Computed values

crystal & symmetry & case & method & remark & result \\
\hline
zinc-blende ZnSe & F-43m & Re on Zn's site & HSE06 & - & distance between Re and its nearest neighbor Se in the +2 charge state 2.39 angstrom; magnitude of the Re displacement from its lattice site for defect charge +2 0.05 angstrom; distance between Re and its nearest neighbor Se in the +1 charge state 2.41 angstrom; magnitude of the Re displacement from its lattice site for defect charge +1 0.04 angstrom; distance between Re and its nearest neighbor Se in the 0 charge state 2.55 angstrom; magnitude of the Re displacement from its lattice site for defect charge 0 0.02 angstrom \\
Ge-Ge bond oxidation by aqueous peracetic acid (Ge cluster model Ge(OH)2F-GeH3) & - & 3 further explicit waters, etchant at 1 mol/L, multistep oxidation & LC-ωPBE-D3(BJ)/SMD//B3LYP-D4 & this method missed its lab check; ωB97M-V's barriers for Ge and SiGe are far above those from measured etch rates & ΔG‡ at 25 °C (maximum rise in G from the reactants or any prior minimum) 133.0 kJ mol⁻¹; base-10 logarithm of the per-bond Eyring rate in s⁻¹ at 25 °C and an etchant concentration of 1 mol L⁻¹ -10.5 \\
first transition state in the aqueous oxidation of the Si-Si bond of SiH(OH)-SiH2 in the ring SiH(OH)(SiH2)5 (a cluster model of amorphous silicon) by H2O2 & - & 3 further explicit waters, etchant at 1 mol/L, multistep oxidation; at this point: Si-O forms and 3 H transfers & ωB97M-V/SMD//B3LYP-D4 & - & Wiberg bond index (WBI) for the Si-Si bond to the departing group 0.89; q_IAO(central Si) 0.81 e; IAO charge on the leaving Si 0.14 e; Wiberg bond index of the forming Si–O bond 0.38 \\
non-crystalline SiO2 of normal mass density from a bond-switching simulation & - & one HCl molecule, at one cell's lowest site, centred 3.18 Å from the nearest atom of the undisturbed glass, closest contact H to O 1.93 Å & r²SCAN on r²SCAN+rVV10 geometries & not checked against measurements; the glass is a bond-switching model & E(host + dissolved gas) − E(host) − E(free gas) -0.20 eV \\
HfO2/SiO2 on s-Si0.5Ge0.5(001) (pseudomorphic to Si) & - & interstitial H (charge -1; 7.2 Å into the Si0.5Ge0.5 from the Si0.5Ge0.5/SiO2 interface at the channel's upper face; nearest its centre are H at 0.0 Å, Si at 1.6 Å and Si at 2.3 Å) in a stack & PBEsol on HSE06 geometries & atoms' shifts narrowly missed their lab check; one small model of the interface; the alloy is an ordered stand-in & defect-induced initial-state Si 2p core-level shift for one atom 1.6 Å from the defect center -0.40 eV; defect-induced initial-state Si 2p core-level shift for one atom 2.3 Å from the defect center -0.24 eV; defect-induced initial-state Si 2p core-level shift for one atom 2.5 Å from the defect center -0.25 eV; defect-induced initial-state Ge 2p core-level shift for one atom 2.6 Å from the defect center -0.26 eV; defect-induced initial-state Si 2p core-level shift for one atom 2.7 Å from the defect center -0.46 eV; defect-induced initial-state Ge 2p binding-energy shift averaged over 2 atoms 2.7 Å from the defect center -0.34 eV \\
Ti & No. 194 & migration of the Ni interstitial & RPBE on r²SCAN geometries & the same calculation in r2SCAN missed its lab check & maximum saddle-point energy along the path, referenced to the guest atom on a substitutional site 1.40 eV \\
an extra Sr atom in hydrogenated amorphous silicon carbide (SiC:H) with 42% H & - & charge 0, mean over cells & r2SCAN & the glass is a bond-switching model; charge or spin leaves the guest in some cells & saddle-point net spin moment for migration 0.0 μ_B; nearest-neighbour distance of Sr at the migration saddle point 2.31 angstrom; network deformation energy of the glass in the activated state of the diffusion hop 4.79 eV \\
gas-phase reaction CH2CCHCHCHCCH → CHCCHCCHCCH + H2 & - & - & ωB97M-V//PBE0-D3(BJ) & not checked against measurements & heat of reaction, ΔH, at 298 K 207.1 kJ mol⁻¹ \\
amorphous phase of In-Ga-Zn-O with 1:3:6 cation stoichiometry & - & O atom (bonded to 1 In, 1 Ga and 1 Zn; 2.70 Å from the defect) at interstitial H (charge -1; as H on metal; nearest metals Zn at 1.7 Å, Ga at 1.9 Å, Ga at 2.8 Å, In at 2.8 Å and Zn at 2.9 Å) & HSE06 on r²SCAN geometries & such values missed their lab check; a learned potential made the glass; usually not the lowest form at this charge & nuclear quadrupole coupling constant C_Q of ¹⁷O 3.81 MHz \\
C(ads) on Mo(110) predosed with F to 10.7 atoms per nm² & - & 1.12 nm² cell & optB88-vdW//rev-vdW-DF2 & the same calculation in rev-vdW-DF2 missed its lab check on clean surfaces; the layer has a lower arrangement that the search missed & formation energy (reference species: CH4(g), H2(g)) 1.09 eV; adsorption energy difference from the bare surface (positive if weaker) 0.17 eV \\
3C-SiC & No. 216 & Si vacancy paired with Si-site Sb, in the lowest form on its migration path & r2SCAN & not checked against measurements & lowest principal elastic dipole moment at charge 0 (positive sign: defect expands the lattice) -23.7 eV; middle principal value of the elastic dipole tensor Pij at q = 0 (positive = expands the crystal) 5.8 eV; largest principal value of the elastic dipole tensor in charge state 0 (positive for lattice expansion) 14.2 eV \\
product complex of the gas-phase silylation Cu(iPr-amd) + Si2Cl6 → Cu(SiCl3) + SiCl3N(C(CH3)(NCH(CH3)2))(CH(CH3)2) & - & singlet; iPr-amd: N,N'-diisopropylacetamidinate & r²SCAN-D4//ωB97X-D3(BJ) & not checked against measurements & H_rel (298 K, separated reactants as zero) -237.0 kJ mol⁻¹ \\
wurtzite GaN & - & Ga self-interstitial paired with Ga-site B, charge 0, Cs symmetry, local vibrational mode: the 4th highest of 4, in a phonon gap & r2SCAN & - & proportion of the vibrational mode's kinetic energy localised on the boron of the defect 0.69; squared amplitude of the normalized mass-weighted eigenvector on a Ga atom 2.01 Å from the defect B 0.07; squared amplitude of the normalized mass-weighted eigenvector on a Ga atom 1.99 Å from the defect B 0.05; polar angle θ of the displacement relative to c (defect B) 89 deg \\
Al0.75Sc0.25N with 6.25% cation-site Zr doping compensated by 2.08% cation-site vacancies in the layered-hexagonal (h-BN-type) phase, layers held planar & - & clamped to the wurtzite phase's (0001) plane at +1% biaxial strain, one quasi-random Al32Sc12Zr3N48 cell & LDA & not checked against measurements & a lattice parameter 3.293 angstrom; unit-cell edge c 4.385 angstrom \\
reduced-density amorphous InGaZnO4 (ρ = 4.75 g cm⁻³) & - & H on metal at an O vacancy holding one H (charge -1; with two electrons trapped on metals) & HSE06 on r²SCAN geometries & such values missed their lab check, which had only other elements; a learned potential made the glass; most sites may ionize in a larger cell; some sites aren't minima in HSE06; some sites include a lasting rearrangement of the glass; most sites are probably less stable than at charge +1 & unsigned quadrupolar coupling C_Q of the ²H nucleus, average of 26 sites 0.071 MHz; smallest absolute ²H quadrupole coupling constant C_Q among 26 sites 0.047 MHz; unsigned quadrupolar coupling C_Q of the ²H nucleus, greatest value among 26 sites 0.101 MHz; 1σ spread in the magnitude of C_Q(²H) across 26 sites 0.013 MHz; mean magnitude of the nuclear quadrupole coupling constant C_Q of ²H over the 6 sites bonded to 1 Ga 0.074 MHz \\
reaction Rh(EtCp)(CO)2* → Rh(EtCp)(CO)* + CO* on Rh(111) precovered with 10.2 H per nm² & - & 1.57 nm² cell & r²SCAN+rVV10//rev-vdW-DF2 & the same calculation in rev-vdW-DF2 missed its lab check on clean surfaces' barriers; the slab's lower magnetic state isn't used & activation barrier relative to the adsorbed reactant 0.00 eV; apparent activation barrier, referenced to the gas-phase reactant -3.62 eV; coverage-induced shift of the transition-state energy from its clean-surface value, both relative to the gas phase 0.25 eV \\
anatase TiO2 & No. 141 & Ti-site Mn, net spin 3 μB at charge 0 and 4 μB at charge -1 & HISS & such barriers missed their lab check, and real ones can be far lower & classical barrier for electron capture at charge state 0 (configuration-coordinate diagram) 0.10 eV; Marcus electron-capture barrier, q = 0 0.10 eV \\
homogeneous gas reaction in which RhH(CO)3 oxidatively adds Si2H6 to afford RhH(SiH3)2(CO)3 & - & - & ωB97M-V//ωB97X-D3(BJ) & this method missed its lab check on activation energies & enthalpy of the singlet transition state relative to the separated reactants at 298 K 17.1 kJ mol⁻¹ \\
monoclinic HfO2 & - & O vacancy paired with Hf-site Ca, on the O site with 3 Hf neighbours at a mean 2.08 Å, net spin 0 μB at charge 0 and 1 μB at charge -1, in a metastable form at charge -1 & r2SCAN & such barriers missed their lab check, and real ones can be far lower & classical barrier for electron capture at charge state 0 (configuration-coordinate diagram) 0.01 eV; Marcus electron-capture barrier, q = 0 0.01 eV \\
bare TiN (100) substrate & - & C atom (in C11H10Co2O5; bonded to O and Co; one of 4 alike) of the adsorbed product of the step CCTBA → CO* + C11H10Co2O5* (CCTBA dissociates at its Co-C bond), coverage 0.86 per nm² & RPBE ΔSCF on r²SCAN+rVV10 geometries & not checked against measurements; the product may have lower forms & core-level C 1s binding-energy shift (relative to C bonded to O and Co in gaseous CCTBA, a mean over 6 such atoms, after adding the adsorbate-free surface's work function) -4.40 eV \\
Zn replacing Al near the interface of an amorphous Al2O3 layer on amorphous In3GaZn2O8 & - & 1.2 Å into the amorphous Al2O3 from interface 2, at a site bonded to 4 O & HSE06 & one site in one model; shallow levels aren't counted & most stable defect charge state with the Fermi energy at the amorphous In3GaZn2O8 valence-band edge 1 e; q at EF = E_CBM of amorphous In3GaZn2O8 -1 e \\
reaction SiH3N(CH3)2* → SiH2N(CH3)2* + H* on Si-terminated PtSi(011) (axes b < a < c) precovered with 17.7 Pt per nm² & - & 1.58 nm² cell & RPBE//rev-vdW-DF2 & the saddle has no imaginary mode on a rigid slab; it binds differently on the clean surface & coverage-induced shift of the transition-state energy from its clean-surface value, both relative to the gas phase -0.29 eV \\
adsorbate-free MgO(100) & - & band of the C-H stretch of CH3 bonded to N (the 3rd highest in wavenumber of 3 such; 2 modes per cell) at the reacting site after the step SiMe3(NMe2) → SiMe3* + NMe2*, 1.4 nm² cell & r²SCAN+rVV10 & such values missed their lab check in r2SCAN+rVV10; the product may have lower forms & mean harmonic wavenumber weighted by IR intensity 2691 cm^-1; Morse-estimated fundamental ν01 2560 cm^-1; harmonic frequency ω of the deuterated analog (D for H) 1961 cm^-1 \\
reaction cyclo[CH(SiH2)CHCHCHCH]* → cyclo[CH(SiH)CHCHCHCH]* + H* on Si/Ti-terminated C54-TiSi2(131) (axes a < b < c) & - & - & r²SCAN+rVV10//rev-vdW-DF2 & the same calculation in rev-vdW-DF2 missed its lab check; an adsorbate has partly split & activation barrier relative to the adsorbed reactant 0.52 eV \\
bare monoclinic ZrO2(001) & - & etch step *OH + *OH → *O + H2O(g) (H2O forming from OH and a neighbouring OH; once the site has reacted with 2 HF), 1.07 nm² cell & r²SCAN+rVV10 & not checked against measurements; a better way to the gas may need less; the initial surface may have a lower form; the surface is metastable, as it has a lower form & overall energy barrier (largest increase from any state to a subsequent one, including desorption) 2.32 eV \\
uncoated RuAl(110) substrate & - & ordered monolayer of the carboxylic acid C7HF5O2 (R-COOH → RCOO* + ½ H2, R = pentafluorophenyl), 3.99 molecules per nm², 2 per cell & r²SCAN+rVV10 on rev-vdW-DF2 geometries & this kind of calculation missed its lab check; r2SCAN+rVV10's magnetism here may be an artefact; such changes were mostly too negative & work function difference (coated minus uncoated) 0.07 eV \\
amorphous phase of In-Ga-Zn-O with 2:1:2 cation stoichiometry & - & In atom (with a share of the trapped electrons; neighbours O at 2.11, 2.23, 2.24, 2.25 and 2.41 Å; nearest metal In at 2.93 Å; 1.97 Å from the defect) at an O vacancy (charge 0; the missing O was bonded to 2 In and 1 Ga; nearest metals In at 1.5 Å, In at 2.0 Å, Ga at 2.1 Å, Ga at 3.2 Å and Zn at 3.4 Å) & LAK ΔSCF on r²SCAN geometries & not checked against measurements; a learned potential made the glass & EB(In 3d) − ⟨EB(In 3d, defect-free film)⟩ -0.49 eV \\
a regular Si-Si bond with added F near the interface of SiO2 on Si0.75Ge0.25(001) strained to Si & - & 1.6 Å into the Si0.75Ge0.25 from interface 1 & r2SCAN & one site in one model; a metastable level in HSE06; its depth differs with its charge; the same calculation in HSE06 missed its lab check & defect transition level (+1/0) above EV of Si0.75Ge0.25 0.50 eV; defect transition level (0/-1) above EV of Si0.75Ge0.25 0.12 eV \\
bare Ir(111) & - & surface Ir atom (bonded to 9 Ir, and to Cl of the adsorbate; level with the adsorbate-free surface's top heavy atom; one of 6 alike) beside the adsorbed product of the step MoCl4* → MoCl3* + Cl* (earlier: MoCl5 dissociates at its bond to Cl), coverage 0.98 per nm² & r²SCAN ΔSCF on r²SCAN+rVV10 geometries & its lab check passed, but had no case like this; the product may have lower forms & binding energy of the Ir 4f7/2 photoemission line (zero at the Fermi level, calibrated using one measured line) 60.50 eV; iridium 4f7/2 core-electron binding energy shift (ΔCEBE) from the same level in the substrate -0.31 eV; Ir 4f7/2 BE shift from the substrate line (initial-state part only) -0.35 eV; final-state contribution to the Ir 4f7/2 core-level shift relative to the substrate peak 0.04 eV \\
vacancy-compensated Ga-doped ZrO2 (monoclinic, P21/c) with 6.25% Ga on cation sites and 1.56% vacancies on O sites & - & clamped to the polar phase's (001) plane at +1% biaxial strain, in its own lowest orientation, one quasi-random Zr30Ga2O63 cell & r²SCAN+rVV10 & not checked against measurements & energy relative to the polar o-phase (Pca2_1) film -28.0 meV per formula unit \\
GaAlAs2 (space group P-4m2) in which O replaces 3.12% of the As atoms (6.8×10²⁰ cm⁻³) & - & ordered alloy, periodic array of neutral dopants, at the undoped r2SCAN lattice, site symmetry m, no spin-orbit coupling & TASK on r²SCAN geometries & not checked against measurements; another form is close in energy, and other methods may prefer it; one dopant per cell can't show mixed charge states & no. of free carriers per dopant (host conduction or valence band) 0.00 \\
SiMe3(NHSiMe3) adsorbed on bare wurtzite ZnO(10-10) & - & coverage 0.54 per nm², reacted: split into Si2C5H16N (on O and Zn) and CH3 (on Zn), 1 Si-C bond opened & HSE06-D3//r²SCAN+rVV10 & not checked against measurements; other products may be lower & reactive adsorption energy E_ads vs. gas-phase adsorbate (more negative = stronger binding) -2.71 eV \\